DFT results

| compound | space group | system | functional | remark | IP [eV] |
|---|---|---|---|---|---|
| AgF$_{4}$Pd(001) surface | No. 14 | 11.2 Å film | HISS+SOC | - | 8.32 |
| Pb5SSe4 | I4/m | (100) surface, 9.6 Å film | WC | - | 4.59 |
| Ga4NP2Sb | P3m1 | (11-20) surface, 5.7 Å film | DFT-PBEsol | - | 5.02 |
| PdAsS | P213 | (001) surface, 11.8 Å film | DFT (LDA) | - | 5.28 |
| cadmium oxide(100) surface | No. 87 | 9.0 Å film | hybrid DFT (HSE06) | - | 5.65 |
| MoS$_{3}$SeW | - | two-dimensional crystal | DFT-PBEsol | doubtful | 5.88 |
| Ac$_{2}$MgO$_{4}$(100) surface | No. 139 | 3.9 Å film | DFT (r2SCAN) | - | 4.25 |
| Pb$_{3}$S$_{4}$Sn(010) surface | No. 11 | 10.3 Å film | DFT (r2SCAN) | - | 4.58 |